Simulation summary

Calculations on Ba3Y2O6 [No. 139] with HSE06 yield a calculated least direct gap of 3.99 eV.
Calculations on TlAgMgCdSe4 [No. 156] with HSE06 yield a calculated least direct gap of 0.20 eV and a calculated band gap with spin-orbit coupling of 0.11 eV.
Calculations on MgAlAsTe [Pna21] with HSE06 yield a calculated least direct gap of 2.79 eV, a calculated band gap with spin-orbit coupling of 2.60 eV, a density of 3.77 g/cm³ and an energy above competing phases of 116 meV/atom.
Calculations on Sr2BiRuO6 [No. 12] with HSE06 yield a calculated least direct gap of 1.34 eV.
With HSE06, we obtain for Bi2Te3O12 [No. 15] a calculated least direct gap of 3.92 eV.
Calculations on La4As2Se3 [Immm] with HSE06 yield a calculated least direct gap of 1.17 eV and a calculated band gap with spin-orbit coupling of 1.01 eV.
Calculations on Na2La2Ti2GeO10 [No. 139] with r2SCAN yield a calculated least direct gap of 3.28 eV.
With HSE06, we obtain for Co2RuO6 [No. 148] a calculated least direct gap of 2.32 eV.